CaSnO2(OH)2 in P21/c; GGA-PBE; calculated band-gap energy: 2.24 eV
AgCmO2 in R-3m, #166; r²SCAN; ΔH_f: -2.23 eV atom⁻¹
Mn2Zr5N8 in I4/mmm; r²SCAN; ΔH_f: -1.43 eV atom⁻¹
CoMnSmSiC in C2/m, #12; GGA-PBEsol; average volume per atom: 13.3 Å³ per atom
Pd2Ni5Lu12 in Imm2, #44; r²SCAN; crystal density: 10.52 g/cm^3; formation energy ΔE_cp relative to the most competing phases: 55 meV/atom; cohesive energy of the solid: 4.79 eV atom⁻¹; density of states at the Fermi level: 0.88 per eV per atom
V2B2As in P63/mmc; GGA-PBE; ΔH_f: -0.67 eV atom⁻¹
thallium indium sulfide-III in P63/mmc, #194; r2SCAN+rVV10; modulus of elasticity in shear: 27 GPa; tensile modulus: 70 GPa
zinc-blende ZnTe; HSEsol; calculated band-gap energy: 2.22 eV; vs expt.: band gap = 2.25 eV (zinc blende)